Computed values

| Crystal | Space group | Case | Functional | Remark | Result |
|---|---|---|---|---|---|
| monoclinic ordered W0.5Mo0.5PAs | Cm | - | rSCAN | - | density of states within about 0.4 eV of the Fermi level 0.201 states/eV per atom |
| Ti4AlGaC2 | P-3m1 | 2 + 2 superlattice | GGA-PBEsol | - | density of states within about 0.4 eV of the Fermi level 0.387 states/eV per atom |
| trigonal ordered SnS0.5Se0.5 | P3m1 | - | vdW-DF-cx | doubtful | density of states within about 0.4 eV of the Fermi level 0.125 states/eV per atom |
| hexagonal intermetallic Cu6GaSn | P-6m2 | 1 + 1 superlattice | GGA-PBE | - | density of states within about 0.4 eV of the Fermi level 0.309 states/eV per atom |
| monoclinic Hf4CN3 | C2/m | - | LDA (VWN) | - | density of states within about 0.4 eV of the Fermi level 0.265 states/eV per atom |
| CoRhNi2Cu2 | Pmm2 | 2 + 2 superlattice | GGA-PBE | - | density of states within about 0.4 eV of the Fermi level 1.229 states/eV per atom; spin polarisation near the Fermi level -52.06 %; largest spin moment on one atom 1.731 μB |
| Ta4CN2 | I-4m2 | - | rSCAN | - | density of states within about 0.4 eV of the Fermi level 0.367 states/eV per atom |
| tetragonal nickel ruthenium silicide (NiRuSi4) | P4/mmm | 1 + 1 superlattice | GGA-PBE | - | density of states within about 0.4 eV of the Fermi level 0.350 states/eV per atom |